Calculated properties

We ran GGA-PBEsol on ordered CsI0.5Br0.5 (space group Fm-3m) and found that its CBM effective mass is 0.29 m0.
When Cu3Al (space group Pmmn) ((001) in-plane biaxial strain of -3%, no out-of-plane cell relaxation) is calculated with GGA-PBEsol, the computed bandgap energy is 0.0 eV.